DFT results

Within r2SCAN+U, Na2MgFeF7 in Imma is found to have a hole effective mass along [100] of 50 m_0.
Within r2SCAN, the Ca-Pt-Zn-Sn compound Ca2Pt2ZnSn3 in Cm, no. 8 is found to have a ΔH_f of -0.77 eV per atom.
Within HSE06, the lithium manganese iridium oxide Li2MnIrO6 in C2, no. 5 is found to have a largest absolute integrated magnetization in any Mn atomic sphere of 2.64 Bohr magnetons, a largest absolute integrated magnetization in any Ir atomic sphere of 1.17 Bohr magnetons and a largest absolute integrated magnetization in any O atomic sphere of 0.26 Bohr magnetons.
C2H6AlF4N5 in Fdd2, no. 43 was studied in r2SCAN+rVV10, where its hole mass parallel to the c-axis equals 5.8 m_0, its hole effective mass along [100] equals 18 m_0 and its effective mass of holes in the b direction equals 34 m_0.